DFT results

amorphous InGaZnO4 (cooled at 270 K/ps), O atom (neighbours Zn at 1.94 Å (which has 4 O), Zn at 2.05 Å (4 O), In at 2.07 Å (5 O), Zn at 2.13 Å (4 O); 1.94 Å from the defect) at an O vacancy (charge +2; the missing O was bonded to 1 In, 1 Ga and 1 Zn; nearest metals Zn at 1.9 Å, In at 2.2 Å, Zn at 2.5 Å, Ga at 3.1 Å and Zn at 3.4 Å), 1 eV broadening, energy scale calibrated to ZnO's measured peak by r2SCAN with half a core hole (remark: such values missed their lab check; a learned potential made the glass; includes a lasting rearrangement of the glass) → onset energy of the oxygen K-edge NEXAFS spectrum at the 0.25 Mb level 531.55 eV, absorption-weighted mean photon energy ⟨E⟩ at the O K edge from 528 to 548 eV 538.87 eV, energy position of peak 1 of 4 in the O K-edge X-ray absorption near-edge structure 534.2 eV, photon energy of O K-edge absorption peak 2 of 4 539.8 eV, energy position of peak 3 of 4 in the O K-edge absorption spectrum 542.6 eV, position of the 4th of 4 absorption peaks at the O K edge 545.0 eV